- AlEt2Cl adsorbed on α-cristobalite SiO2(101) with 4.9 single silanols per nm², undissociated, 0.61 molecules/nm²: HSE06-D3//r²SCAN+rVV10 (remark: the same calculation in r2SCAN+rVV10 missed its lab check; counts from the monomer, though the vapour can be largely dimers) ΔE_ads (negative means binding) -1.59 eV